Simulation summary

When F<sub>2</sub>MoO<sub>4</sub>Ti (P2<sub>1</sub>/m) (gap: HSE06, wavelength: 589, thickness: 500) is calculated with r²SCAN+rVV10 with independent particles and HSE06's gap, at long wavelengths, the static refractive index in the independent-particle approximation is 2.14 and the long-wavelength birefringence in the independent-particle approximation is 0.174.

When Ni7O8 (Fm-3m) (gap: own, wavelength: 589, thickness: 500) is calculated with r²SCAN+U with independent particles and r²SCAN+U's gap, at long wavelengths, the static refractive index in the independent-particle approximation is 2.51 and the long-wavelength birefringence in the independent-particle approximation is 0.001.

When corundum-type Mg<sub>4</sub>Nb<sub>2</sub>O<sub>9</sub> (gap: HSE06, wavelength: 589, thickness: 500) is calculated with r²SCAN with independent particles and HSE06's gap, at long wavelengths, the static refractive index in the independent-particle approximation is 1.96 and the long-wavelength birefringence in the independent-particle approximation is 0.067.

When fergusonite NbO<sub>4</sub>Y (gap: HSE06, wavelength: 589, thickness: 500) is calculated with r²SCAN with independent particles and HSE06's gap, at long wavelengths, the static refractive index in the independent-particle approximation is 2.09 and the long-wavelength birefringence in the independent-particle approximation is 0.108.

When Li6Mg6GaAlP8 (F-43m) (gap: own, wavelength: 1030, thickness: 500) is calculated with r²SCAN with independent particles and r²SCANh's gap, at long wavelengths, the static refractive index in the independent-particle approximation is 2.53 and the long-wavelength birefringence in the independent-particle approximation is 0.000.

When monoclinic O<sub>3</sub>Y<sub>2</sub> (C2/m) (gap: HSE06, wavelength: 420, thickness: 500) is calculated with r²SCAN with independent particles and HSE06's gap, at long wavelengths, the static refractive index in the independent-particle approximation is 1.95 and the long-wavelength birefringence in the independent-particle approximation is 0.039. Experimentally, O3Y2 (C2/m) has a refractive index of 1.97 (B-type, at 589 nm, only one index listed).